r2SCAN meta-GGA run on vacancy-compensated Eu-doped Pca2₁ Hf0.5Zr0.5O2, Eu on 12.5% of cation sites and vacancies on 3.12% of O sites, fully relaxed, one Hf14Zr14Eu4O62 SQS, lowest unconstrained polarization switching pathway found for 32 f.u. (remark: not checked against measurements) finished: ferroelectric switching barrier = 66.7 meV per formula unit
r2SCAN+rVV10 run on Be-Ge co-doped wurtzite AlN with 8.33% Be and 8.33% Ge on the cation sites, zero external stress, single Al40Be4Ge4N48 SQS cell, concerted ferroelectric switching via layered hexagonal geometry (remark: not checked against measurements) finished: ferroelectric switching barrier = 257.4 meV per formula unit, energy offset of the reversed-polarization state from the starting state, without dopant migration = 0.0 meV per formula unit, c-axis spontaneous polarization, half the polarization change on switching = 137.1 μC/cm²
DFT (PBEsol) run on polar orthorhombic (Pca21) ZrO2 with Be on 3.12% of the cation sites and compensating vacancies on 1.56% of the O sites, (111) film at +2% biaxial strain, one quasi-random Zr31BeO63 cell, lowest unconstrained path found for polarization reversal in 32 formula units (remark: not checked against measurements) finished: ferroelectric switching barrier = 13.3 meV per formula unit
r2SCAN+rVV10 run on wurtzite Al0.75Sc0.25N with O on 6.25% of the anion sites and compensating vacancies on 2.08% of the cation sites, (0001) film at 0% biaxial strain, one quasi-random Al35Sc12N45O3 cell, lowest unconstrained path found for polarization reversal in 48 formula units (remark: not checked against measurements) finished: ferroelectric switching barrier = 72.3 meV per formula unit
r2SCAN+rVV10 run on polar o-phase ZrO2 (Pca21, No. 29) with S at an anion-site fraction of 1.56%, zero stress, Zr32O63S supercell, homogeneous switching with the polar and spacer layers exchanging roles (remark: not checked against measurements; the saddle didn't fully converge; the band's highest image may be no saddle) finished: ferroelectric switching barrier = 54.8 meV per formula unit
r2SCAN+rVV10 run on polar orthorhombic (Pca21) HfO2 with uncompensated vacancies on 3.12% of the O sites, (111) film at +2% biaxial strain, Hf32O62 cell, uniform polarization reversal through the tetragonal structure (remark: not checked against measurements; the tetragonal structure is distorted) finished: ferroelectric switching barrier = 67.4 meV per formula unit, energy offset of the reversed-polarization state from the starting state, without dopant migration = 2.2 meV per formula unit, c-axis spontaneous polarization, half the polarization change on switching = 49.9 μC/cm², out-of-plane Ps = 28.5 μC/cm²
r2SCAN+rVV10 run on Be-Ge co-doped wurtzite GaN with 16.7% Be and 16.7% Ge on the cation sites, zero external stress, single Ga32Be8Ge8N48 SQS cell, concerted ferroelectric switching via layered hexagonal geometry (remark: not checked against measurements) finished: ferroelectric switching barrier = 469.7 meV per formula unit, energy offset of the reversed-polarization state from the starting state, without dopant migration = 1.5 meV per formula unit, c-axis spontaneous polarization, half the polarization change on switching = 140.0 μC/cm²
r2SCAN+rVV10 run on polar orthorhombic (Pca21) Hf0.75Zr0.25O2 with Ti on 3.12% of the cation sites, zero stress, single Hf23Zr8TiO64 SQS cell, homogeneous polarization switching with polar and spacer layers interchanged (remark: not checked against measurements; another path to the same state is lower) finished: ferroelectric switching barrier = 83.8 meV per formula unit
HSE06 on r2SCAN+rVV10 geometries run on polar orthorhombic (Pca21) Hf0.5Zr0.5O2 with La on 6.25% of the cation sites and Ta on 6.25% of the cation sites, (001) film at 0% biaxial strain, one quasi-random Hf14Zr14La2Ta2O64 cell, uniform polarization reversal with the polar and spacer layers swapping roles (remark: not checked against measurements) finished: ferroelectric switching barrier = 41.5 meV per formula unit
DFT (PBEsol) run on Be-Ti co-doped wurtzite AlN with 8.33% Be and 8.33% Ti on the cation sites, fully relaxed, one Al40Be4Ti4N48 SQS, lowest unconstrained polarization switching pathway found for 48 f.u. (remark: not checked against measurements) finished: ferroelectric switching barrier = 74.1 meV per formula unit
r2SCAN meta-GGA run on Fe-doped wurtzite GaN with Fe on 4.17% of cation sites, zero external stress, single Ga46Fe2N48 SQS cell, concerted ferroelectric switching via layered hexagonal geometry (remark: not checked against measurements) finished: ferroelectric switching barrier = 476.1 meV per formula unit, energy offset of the reversed-polarization state from the starting state, without dopant migration = 0.0 meV per formula unit
r2SCAN meta-GGA run on wurtzite GaN with Zn on 8.33% of the cation sites and Hf on 8.33% of the cation sites, (0001) film at -2% biaxial strain, one quasi-random Ga40Zn4Hf4N48 cell, lowest unconstrained path found for polarization reversal in 48 formula units (remark: not checked against measurements) finished: ferroelectric switching barrier = 108.7 meV per formula unit
r2SCAN meta-GGA run on Pca2₁ HfO2 with Sr on 3.12% and Ta on 6.25% of the cation sites, zero stress, single Hf29Ta2SrO64 SQS cell, homogeneous polarization switching with polar and spacer layers interchanged (remark: not checked against measurements; another path to the same state is lower) finished: ferroelectric switching barrier = 51.4 meV per formula unit
r2SCAN+rVV10 run on Hf0.5Zr0.5O2 in the polar orthorhombic Pca2_1 phase, (101) film biaxially strained by -2%, one Hf16Zr16O64 SQS, P reversal in 32 f.u., lowest path found, path unconstrained (remark: not checked against measurements) finished: ferroelectric switching barrier = 33.1 meV per formula unit
DFT-LDA run on Li-Ta co-doped wurtzite GaN with 12.5% Li and 12.5% Ta on the cation sites, fully relaxed, one Ga36Li6Ta6N48 SQS, lowest unconstrained polarization switching pathway found for 48 f.u. (remark: not checked against measurements) finished: ferroelectric switching barrier = 66.3 meV per formula unit
DFT (PBEsol) run on vacancy-compensated Be-doped Pca2₁ Hf0.5Zr0.5O2, Be on 3.12% of cation sites and vacancies on 1.56% of O sites, (001) thin film, in-plane biaxial strain +2%, one Zr16Hf15BeO63 quasirandom supercell, homogeneous ferroelectric switching along the Pbcm path in which O²⁻ penetrates the cation planes (remark: not checked against measurements) finished: ferroelectric switching barrier = 148.6 meV per formula unit, energy offset of the reversed-polarization state from the starting state, without dopant migration = 0.4 meV per formula unit, c-axis spontaneous polarization, half the polarization change on switching = 73.2 μC/cm²